With r2SCAN, we obtain for intermetallic Ti3Cd2 (I4/mmm) an enthalpy of formation of -0.04 eV atom⁻¹.